Computed values

PET-OMat-S+D3(BJ) (machine-learned potential) gives Mo4Te3S5 (Cm, #8) ((100) plane strained biaxially by -0.5%) a ΔE vs. the undeformed cell of 0.663 meV/atom and an avg. in-plane stress (+ = tension) of -1.086 GPa.
SevenNet-l3i5 (machine-learned potential) predicts that V2CO (R-3m, #166) ((0001) plane strained biaxially by -4.5%) has a ΔE vs. the undeformed cell of 45.94 meV/atom and an avg. in-plane stress (+ = tension) of -17.14 GPa.
MACE-MPA-0 (machine-learned potential) gives W2MoN3 (Amm2, #38) ((010) plane strained biaxially by -3%) a ΔE vs. the undeformed cell of 49.66 meV/atom and an avg. in-plane stress (+ = tension) of -28.13 GPa.
CHGNet 0.3.0 (machine-learned potential) predicts that Ga3AlO6 (Cm, #8) (-1.5% strain applied along the [001] axis) has a ΔE vs. the undeformed cell of 1.239 meV/atom and an axial stress under uniaxial loading (tensile positive) of -2.607 GPa.
SevenNet-l3i5 (machine-learned potential) gives LiAlSn2O6 (R3, #146) ((0001) plane strained biaxially by +1.2%) a ΔE vs. the undeformed cell of 3.179 meV/atom and an avg. in-plane stress (+ = tension) of 3.834 GPa.
PBE predicts that β-disodium disulfide (-1% strain applied along the [0001] axis) has a ΔE vs. the undeformed cell of 0.491 meV/atom and an axial stress under uniaxial loading (tensile positive) of -0.416 GPa.
r²SCAN predicts that vacancy-ordered double perovskite cesium chlorostannate ((001) plane strained biaxially by +1.5%) has a ΔE vs. the undeformed cell of 0.482 meV/atom and an avg. in-plane stress (+ = tension) of 0.263 GPa.
PBEsol gives NiAgAl2 (R3m, #160) ((0001) plane strained biaxially by +1.5%) (remark: doubtful) a ΔE vs. the undeformed cell of 4.122 meV/atom.
rev-vdW-DF2 gives H4SnN2F2 (C2/m) (+0.75% shear strain between [001] and [010]) a ΔE vs. the undeformed cell of 0.006 meV/atom and a shear component of the stress tensor of 0.033 GPa.
PET-OMat-S (machine-learned potential) gives Pb5S2Se3 (R-3m) (+1.5% uniaxial strain along [11-20], other dimensions held) a ΔE vs. the undeformed cell of 1.513 meV/atom and an axial stress under uniaxial loading (tensile positive) of 1.114 GPa.
PBE gives PtNi4 (R-3m, #166) ((0001) plane strained biaxially by +1%) (remark: doubtful) a ΔE vs. the undeformed cell of 2.934 meV/atom.
r²SCAN gives In5GaAs6 (Cm) (+1.2% biaxial strain in the (001) plane) a ΔE vs. the undeformed cell of 2.918 meV/atom and an avg. in-plane stress (+ = tension) of 1.430 GPa.
PET-OMAD-S (machine-learned potential) predicts that stannite-type Cu2CdSiTe4 (+0.8% strain applied along the [110] axis) has a ΔE vs. the undeformed cell of 0.285 meV/atom and an axial stress under uniaxial loading (tensile positive) of 0.425 GPa.
PET-OMat-S (machine-learned potential) predicts that HgZn3S4 (P3m1, #156) ([1-100]–[11-20] shear strain: +1.12%) has a ΔE vs. the undeformed cell of 0.203 meV/atom and a shear component of the stress tensor of 0.278 GPa.
rVV10 predicts that CaSe2 (I4/mmm, #139) (+2% strain applied along the [001] axis) has a ΔE vs. the undeformed cell of 1.167 meV/atom and an axial stress under uniaxial loading (tensile positive) of 0.667 GPa.
SevenNet-l3i5 (machine-learned potential) gives TiMo3N4 (P-3m1, #164) ((0001) plane strained biaxially by +2%) a ΔE vs. the undeformed cell of 11.60 meV/atom and an avg. in-plane stress (+ = tension) of 9.205 GPa.